Simulation summary

Au2HgSe2 (space group #12) | r²SCAN+rVV10 shifted to the HSE06 gap | refractive index at long wavelengths: 3.01 | electronic permittivity: 9.06 | refractive index at 589 nm: 3.62 | birefringence at long wavelengths: 0.350 | birefringence at 589 nm: 0.985 | onset of direct absorption at 1 per μm: 2.07 eV
Ba4Mn2O7 (space group Cmce) | r²SCAN+U shifted to the HSE06 gap | refractive index at long wavelengths: 2.11 | electronic permittivity: 4.47 | refractive index at 589 nm: 2.21 | birefringence at long wavelengths: 0.041 | birefringence at 589 nm: 0.022 | Abbe number: 13